{"formula": "Ti2SnB2", "sg": "No. 187", "xc": "r2SCAN", "electrical resistivity due to phonon scattering at 300 K in the direction of highest conductivity, calculated with r²SCAN [μΩ-cm]": 9.05, "resistivity anisotropy ρ_max/ρ_min (r2SCAN)": 1.42, "electrical resistivity due to phonon scattering at 77 K, calculated with Ziman's formula and the r2SCAN functional [μΩ-cm]": 0.82, "temperature coefficient of resistivity (TCR) due to electron-phonon scattering at 300 K, calculated with r2SCAN [% per K]": 0.437, "Drude relaxation time at 300 K (r2SCAN) [fs]": 24.4, "plasma energy ħω_p (r2SCAN) [eV]": 4.47}
{"formula": "Ni2BeSi", "sg": "Fm-3m", "xc": "r2SCAN", "electrical resistivity due to phonon scattering at 300 K in the direction of highest conductivity, calculated with r²SCAN [μΩ-cm]": 7.90, "resistivity anisotropy ρ_max/ρ_min (r2SCAN)": 1, "electrical resistivity due to phonon scattering at 77 K, calculated with Ziman's formula and the r2SCAN functional [μΩ-cm]": 1.02, "temperature coefficient of resistivity (TCR) due to electron-phonon scattering at 300 K, calculated with r2SCAN [% per K]": 0.386, "Drude relaxation time at 300 K (r2SCAN) [fs]": 10.6, "plasma energy ħω_p (r2SCAN) [eV]": 7.64}
{"formula": "Pd5InP", "sg": "No. 123", "xc": "r2SCAN", "electrical resistivity due to phonon scattering at 300 K in the direction of highest conductivity, calculated with r²SCAN [μΩ-cm]": 9.47, "resistivity anisotropy ρ_max/ρ_min (r2SCAN)": 1.59, "electrical resistivity due to phonon scattering at 77 K, calculated with Ziman's formula and the r2SCAN functional [μΩ-cm]": 2.14, "temperature coefficient of resistivity (TCR) due to electron-phonon scattering at 300 K, calculated with r2SCAN [% per K]": 0.36, "τ_Drude(300 K) [fs]": 33.2, "plasma energy ħω_p (r2SCAN) [eV]": 3.42}
{"formula": "BaIr2Ge2", "sg": "No. 139", "xc": "r2SCAN", "electrical resistivity due to phonon scattering at 300 K in the direction of highest conductivity, calculated with r²SCAN [μΩ-cm]": 14.58, "resistivity anisotropy ρ_max/ρ_min (r2SCAN)": 2.41, "electrical resistivity due to phonon scattering at 77 K, calculated with Ziman's formula and the r2SCAN functional [μΩ-cm]": 4.61, "temperature coefficient of resistivity (TCR) due to electron-phonon scattering at 300 K, calculated with r2SCAN [% per K]": 0.351, "Drude relaxation time at 300 K (r2SCAN) [fs]": 21.7, "plasma energy ħω_p (r2SCAN) [eV]": 3.07}